{"compound": "clean W(110)", "system": "Mo(CO)6 adsorbed on a full inhibitor layer of octylphosphonic acid (bound by OctPO3H2 → PC8H18O3* + ½ H2; 5.4 per nm²), in-plane cell area 1.48 nm²", "method": "r2SCAN+rVV10", "remark": "not checked against measurements", "molecular adsorption energy (negative if bound) [eV]": -0.51}
{"compound": "AlN(0001) with θ(NH2) = 0.75 and θ(NH3) = 0.25 on top-layer Al, holding the chemisorbed fragment from N-H* + MoCl5 → N-MoCl4* + HCl", "system": "H2 adsorbed, in-plane cell area 1.00 nm²", "method": "optB88-vdW//r2SCAN+rVV10", "remark": "not checked against measurements; the polar slab has an unscreened field; the precursor's own reaction is doubtful", "molecular adsorption energy (negative if bound) [eV]": -0.02}
{"compound": "amorphous Al2O3 surface bearing 7.2 OH groups per nm²", "system": "isopropoxodimethylaluminium adsorbed on a full inhibitor layer of aniline (bound by aniline + OH* → C6H6N* + H2O; 4.5 per nm²), less one molecule per cell,, in-plane cell area 1.11 nm²", "method": "ωB97M-V//r2SCAN+rVV10", "remark": "not checked against measurements; one patch of a glass that a learned potential made; the slab has a lower form", "molecular adsorption energy (negative if bound) [eV]": -1.18}
{"compound": "methylated amorphous SiO2 (a model of SiOCH), with 2.8 Si-CH3 and 1.4 OH per nm²", "system": "GeCl4 adsorbed, 1.45 nm² cell", "method": "ωB97M-V//r2SCAN+rVV10", "remark": "not checked against measurements; one patch of a glass that a learned potential made; the slab may have a lower form", "molecular adsorption energy (negative if bound) [eV]": -0.52}
{"compound": "amorphous HfO2 with 6.7 OH per nm², carrying the product of Ru(tmm)(CO)3 → Ru(tmm)(CO)2* + CO", "system": "H2 adsorbed, in-plane cell area 1.19 nm²", "method": "ωB97M-V//r2SCAN+rVV10", "remark": "not checked against measurements; one patch of a glass that a learned potential made", "molecular adsorption energy (negative if bound) [eV]": -0.17}
{"compound": "clean TiN(100) surface", "system": "butylsilane adsorbed, in-plane cell area 1.16 nm²", "method": "r2SCAN+rVV10", "remark": "not checked against measurements", "molecular adsorption energy (negative if bound) [eV]": -1.26}
{"compound": "amorphous Ta2O5 surface bearing 4.7 OH groups per nm²", "system": "MoO2Cl2 adsorbed on a full inhibitor layer of ethanol (bound by EtOH + OH* → C2H5O* + H2O; 4.7 per nm²), in-plane cell area 1.27 nm²", "method": "r2SCAN+rVV10", "remark": "not checked against measurements; one patch of a glass that a learned potential made; the slab has a lower form", "molecular adsorption energy (negative if bound) [eV]": -0.89}
{"compound": "clean Mo(110)", "system": "tricarbonyl(trimethylenemethane)ruthenium adsorbed on a full inhibitor layer of aniline (bound by aniline → C6H6N* + ½ H2; 2.6 per nm²), in-plane cell area 1.54 nm²", "method": "r2SCAN+rVV10", "remark": "not checked against measurements", "molecular adsorption energy (negative if bound) [eV]": -0.54}